DFT results

Compound & Case & Method & Remark & Arrhenius activation energy Ea,des for desorption of the intact molecule, T = 250 °C [eV] & Common logarithm of k_des in s⁻¹ for the molecularly adsorbed species leaving intact at 150 °C & Common logarithm of k_des in s⁻¹ for the molecularly adsorbed species leaving intact at 250 °C & Common logarithm of k_des in s⁻¹ for the molecularly adsorbed species leaving intact at 350 °C \\
\hline
amorphous SiO2 surface with an OH density of 4.1 nm⁻² & tricarbonyl(trimethylenemethane)ruthenium adsorbed on a full inhibitor layer of tris(dimethylamino)(methyl)silane (bound by SiMe(NMe2)3 + H* → SiC5H15N2* + C2H7N; 1.4 per nm²), less one molecule per cell,, 1.45 nm² supercell & transition-state theory on rev-vdW-DF2//r²SCAN+rVV10 & not checked against measurements; one patch of a glass that a learned potential made; the slab has a lower form; with estimated vibrations & 0.58 & 10.6 & 12.0 & 12.8 \\